Computed values

1. SrPdGe2Si in I4mm: DFT (r2SCAN) imaginary part of the interband dielectric function at 0.5 eV 59, imaginary part of the interband dielectric function at 0.75 eV 40, imaginary part of the interband dielectric function at 1 eV 29, imaginary part of the interband dielectric function at 1.25 eV 22, imaginary part of the interband dielectric function at 1.5 eV 16, imaginary part of the interband dielectric function at 2 eV 12
2. La2IrPtIn4 in Amm2: DFT (r2SCAN) imaginary part of the interband dielectric function at 3 eV 15, imaginary part of the interband dielectric function at 5 eV 8.3
3. VCrMnGa in F-43m: DFT (r2SCAN) imaginary part of the interband dielectric function at 3 eV 17, imaginary part of the interband dielectric function at 5 eV 8.8
4. TaNbCo in Fmmm: DFT (r2SCAN) imaginary part of the interband dielectric function at 3 eV 22, imaginary part of the interband dielectric function at 5 eV 13
5. Ca2RhPd in #123: DFT (r2SCAN) imaginary part of the interband dielectric function at 0.5 eV 38, imaginary part of the interband dielectric function at 0.75 eV 26, imaginary part of the interband dielectric function at 1 eV 26, imaginary part of the interband dielectric function at 1.25 eV 27, imaginary part of the interband dielectric function at 1.5 eV 18, imaginary part of the interband dielectric function at 2 eV 10
6. SrYPt2As2 in #194: DFT (r2SCAN) imaginary part of the interband dielectric function at 3 eV 6.1, imaginary part of the interband dielectric function at 5 eV 7.5
7. Y3Rh2IrIn3 in #189: DFT (r2SCAN) imaginary part of the interband dielectric function at 0.5 eV 84, imaginary part of the interband dielectric function at 0.75 eV 68, imaginary part of the interband dielectric function at 1 eV 36, imaginary part of the interband dielectric function at 1.25 eV 29, imaginary part of the interband dielectric function at 1.5 eV 19, imaginary part of the interband dielectric function at 2 eV 13
8. MgAu8Ge2 in C2/m: DFT (r2SCAN) imaginary part of the interband dielectric function at 3 eV 8.8, imaginary part of the interband dielectric function at 5 eV 4.9
9. HfZrSbAs in P63mc: DFT (r2SCAN) imaginary part of the interband dielectric function at 0.5 eV 53, imaginary part of the interband dielectric function at 0.75 eV 40, imaginary part of the interband dielectric function at 1 eV 33, imaginary part of the interband dielectric function at 1.25 eV 28, imaginary part of the interband dielectric function at 1.5 eV 21, imaginary part of the interband dielectric function at 2 eV 16
10. TaV5Mo4 in P4/mmm: DFT (r2SCAN) imaginary part of the interband dielectric function at 3 eV 22, imaginary part of the interband dielectric function at 5 eV 16
11. Y2AgAu in #225: DFT (r2SCAN) imaginary part of the interband dielectric function at 3 eV 6.1, imaginary part of the interband dielectric function at 5 eV 5.7
12. Nb4AlSnC2 in #187: DFT (r2SCAN) imaginary part of the interband dielectric function at 3 eV 16, imaginary part of the interband dielectric function at 5 eV 13
13. La3Ga11 in #71: DFT (r2SCAN) imaginary part of the interband dielectric function at 3 eV 19, imaginary part of the interband dielectric function at 5 eV 6.4
14. YPtCuAl2 in #107: DFT (r2SCAN) imaginary part of the interband dielectric function at 3 eV 8.2, imaginary part of the interband dielectric function at 5 eV 7.6
15. VRu6Ga5 in Immm: DFT (r2SCAN) imaginary part of the interband dielectric function at 0.5 eV 65, imaginary part of the interband dielectric function at 0.75 eV 43, imaginary part of the interband dielectric function at 1 eV 31, imaginary part of the interband dielectric function at 1.25 eV 20, imaginary part of the interband dielectric function at 1.5 eV 19, imaginary part of the interband dielectric function at 2 eV 21
16. Pd3Bi in #194: DFT (r2SCAN) imaginary part of the interband dielectric function at 0.5 eV 47, imaginary part of the interband dielectric function at 0.75 eV 54, imaginary part of the interband dielectric function at 1 eV 38, imaginary part of the interband dielectric function at 1.25 eV 26, imaginary part of the interband dielectric function at 1.5 eV 33, imaginary part of the interband dielectric function at 2 eV 23